Formula, Space group, Case, Functional, Remark, Result
β-Si3N4, -, "S_N, on N bonded to 3 Si at 1.74 Å on average, magnetization 1 μB per cell at charge -2 and 0 μB per cell at charge -3, not the lowest-energy form at charge -3", DFT-r2SCAN, it has rearranged away from the named sites; one charge is never the lowest (negative U), ΔQ (-2/-3) 2.56 amu^½ Å; maximum ionic displacement between the -2 and -3 charge states 0.26 Å
wurtzite GaN, P63mc, "interstitial Mo, net spin 0 μB at charge +4 and 1 μB at charge +3, in a metastable form at charge +3", HISS, a lower electronic state was found; an unsure charge correction, ΔQ (+4/+3) 3.99 amu^½ Å; maximum ionic displacement between the +4 and +3 charge states 0.28 Å
Ga1 In1 O4 Zn1, "P2/m, no. 10", "P_O, ordered-cation cell, O site, neighbours 2 Ga + 2 Zn, d_avg = 2.03 Å, M = 1 μB (q = 0), M = 0 μB (q = -1), metastable at q = -1", DD-r2SCAN, one charge is never the lowest (negative U), ΔQ (0/-1) 5.17 amu^½ Å; maximum ionic displacement between the 0 and -1 charge states 0.40 Å
m-HfO2, -, "Ni_Hf, total magnetization (μB): 2 for q = -2, 1 for q = -3", HISS, -, ΔQ (-2/-3) 7.35 amu^½ Å; maximum ionic displacement between the -2 and -3 charge states 0.86 Å